First-principles data

a-InGaZnO₄ model prepared by cooling at 3 K/ps, O atom (bonded to 2 In and 1 Zn; 2.15 Å from the defect) at interstitial H (charge +1; as a hydroxyl; nearest metals Zn at 2.4 Å, Zn at 2.5 Å, In at 2.6 Å, In at 2.8 Å and Ga at 3.3 Å) by LAK on r2SCAN geometries (remark: such values missed their lab check; a learned potential made the glass) → nuclear quadrupole coupling constant C_Q of ¹⁷O 5.59 MHz